Calculated properties

Calculations on the reaction HfCl4 → HfCl3* + Cl* on amorphous SiO2 with 4.1 Si-CH3 per nm² (1.45 nm² cell, gas at 10 Pa) with transition-state theory on ωB97M-V//r²SCAN+rVV10 (remark: r2SCAN+rVV10 missed its lab check on sticking probabilities; an unconfirmed saddle; may include the release of crowding strain; one patch of a glass that a learned potential made; the slab may have a lower form; with estimated vibrations) yield a common logarithm of the net per-site reaction rate in s⁻¹ at 150 °C, competition from other reactions ignored of -11.8, a common logarithm of the net per-site reaction rate in s⁻¹ at 250 °C, competition from other reactions ignored of -9.5, a common logarithm of the net per-site reaction rate in s⁻¹ at 350 °C, competition from other reactions ignored of -7.9 and a common logarithm of the net per-site reaction rate in s⁻¹ at 450 °C, competition from other reactions ignored of -6.7.